Calculated properties

With r2SCAN, we obtain for hexagonal Y<sub>3</sub>Zr<sub>3</sub>NiTe<sub>2</sub> [P-62m, hexagonal] a resistivity times mean free path along worst axis of 52.3 ×10⁻¹⁶ Ω m².
With r2SCAN, we obtain for orthorhombic Ti<sub>4</sub>Nb<sub>3</sub>Pd [Pmmm, orthorhombic] a resistivity times mean free path along worst axis of 15.7 ×10⁻¹⁶ Ω m².
With r2SCAN, we obtain for V12Rh3Ir [Pmmm] a resistivity times mean free path along worst axis of 16.4 ×10⁻¹⁶ Ω m².
With r2SCAN, we obtain for orthorhombic TiNbAs [Pnma, orthorhombic] a resistivity times mean free path along worst axis of 23.4 ×10⁻¹⁶ Ω m².
With r2SCAN, we obtain for monoclinic Hf<sub>3</sub>As [C2/c, monoclinic] a resistivity times mean free path along worst axis of 73.1 ×10⁻¹⁶ Ω m².
Calculations on tetragonal Ti<sub>2</sub>Co<sub>3</sub> [I4/mmm, tetragonal] with r2SCAN yield a resistivity times mean free path along worst axis of 15.1 ×10⁻¹⁶ Ω m² and a spin polarisation of current of 28 %.
Calculations on NiCu2Al3 [Cmmm] with r2SCAN yield a resistivity times mean free path along worst axis of 15.1 ×10⁻¹⁶ Ω m².
With r2SCAN, we obtain for orthorhombic Ba<sub>2</sub>Rh<sub>2</sub>Cu [Immm, orthorhombic] a resistivity times mean free path along worst axis of 53.0 ×10⁻¹⁶ Ω m².
Calculations on Ni2In-type MnFeGe [P63/mmc] with r2SCAN yield a resistivity times mean free path along worst axis of 11.5 ×10⁻¹⁶ Ω m² and a spin polarisation of current of 50 %.
Calculations on hexagonal ScNi<sub>2</sub>Ga [P6<sub>3</sub>/mmc, hexagonal] with r2SCAN yield a resistivity times mean free path along worst axis of 13.5 ×10⁻¹⁶ Ω m².
Calculations on orthorhombic La<sub>4</sub>Ni<sub>3</sub>Pt [Pmm2, orthorhombic] with r2SCAN yield a resistivity times mean free path along worst axis of 21.2 ×10⁻¹⁶ Ω m².
Calculations on rhombohedral YMgZn<sub>17</sub> [R3m, rhombohedral] with r2SCAN yield a resistivity times mean free path along worst axis of 21.2 ×10⁻¹⁶ Ω m².
Calculations on monoclinic Cu<sub>3</sub>Au<sub>4</sub> [C2/m, monoclinic] with r2SCAN yield a resistivity times mean free path along worst axis of 9.77 ×10⁻¹⁶ Ω m².
Calculations on hexagonal Sr<sub>2</sub>Ni<sub>2</sub>AsP [P-6m2, hexagonal] with r2SCAN yield a resistivity times mean free path along worst axis of 222 ×10⁻¹⁶ Ω m² and a spin polarisation of current of -5 %.
With r2SCAN, we obtain for hexagonal Ti<sub>6</sub>PdSe<sub>2</sub> [P-62m, hexagonal] a resistivity times mean free path along worst axis of 66.3 ×10⁻¹⁶ Ω m².
Calculations on monoclinic Ag<sub>3</sub>Ni<sub>3</sub>TeO<sub>8</sub> [C2/m, monoclinic] with r²SCAN+U yield a resistivity times mean free path along worst axis of 52.5 ×10⁻¹⁶ Ω m² and a spin polarisation of current of 42 %.
With r2SCAN, we obtain for hexagonal Ni<sub>7</sub>Ga [P-6m2, hexagonal] a resistivity times mean free path along worst axis of 9.93 ×10⁻¹⁶ Ω m² and a spin polarisation of current of 45 %.
With r2SCAN, we obtain for orthorhombic BaPdAl<sub>4</sub> [Pmma, orthorhombic] a resistivity times mean free path along worst axis of 34.0 ×10⁻¹⁶ Ω m².
With r2SCAN, we obtain for MnCu2Au6 [C2/m] a resistivity times mean free path along worst axis of 19.3 ×10⁻¹⁶ Ω m².
With r2SCAN, we obtain for tetragonal Sc<sub>2</sub>Pt<sub>2</sub>Au [P4/mbm, tetragonal] a resistivity times mean free path along worst axis of 14.9 ×10⁻¹⁶ Ω m².
Calculations on hexagonal Zr<sub>6</sub>VSb<sub>2</sub> [P-62m, hexagonal] with r2SCAN yield a resistivity times mean free path along worst axis of 38.5 ×10⁻¹⁶ Ω m².
With r2SCAN, we obtain for orthorhombic ScZr<sub>5</sub>Al<sub>2</sub> [Pbam, orthorhombic] a resistivity times mean free path along worst axis of 23.0 ×10⁻¹⁶ Ω m².
With r2SCAN, we obtain for Sr2MnPd3Ge4 [P-4m2] a resistivity times mean free path along worst axis of 48.8 ×10⁻¹⁶ Ω m² and a spin polarisation of current of 25 %.
With r²SCAN+U, we obtain for triclinic Li<sub>2</sub>AgMnCl<sub>6</sub> [P1, triclinic] a resistivity times mean free path along worst axis of 201 ×10⁻¹⁶ Ω m² and a spin polarisation of current of 100 %.